Calculated properties

| compound | system | theory | peak force opposing AlH ejection [eV/Å] | AlH rise at max. force [Å] | off-normal angle of the AlH trajectory as it gets clear of the surface [°] | lateral kinetic energy of AlH as it clears the surface [eV] | kinetic part of the AlH rovibrational energy at escape [eV] | kinetic energy in the slab upon escape of the AlH species [eV] |
|---|---|---|---|---|---|---|---|---|
| clean Al(111) surface after addition of 3.6 H/nm² | recoil ejection of AlH from the surface, single 3.645 eV recoil event, entire AlH fragment knocked perpendicularly away from the surface, initially held by 6 Al–Al bonds with its Al atom 1.61 Å lower than the highest atom, lateral cell area 0.83 nm², 0 K | r2SCAN molecular dynamics | 1.74 | 1.74 | 3 | 0.00 | 0.01 | 0.23 |